{"compound": "ordered CdSe0.5Te0.5", "space_group": "P-4m2", "method": "PBEsol+D3(BJ)", "theoretical minimum direct band gap [eV]": 0.484}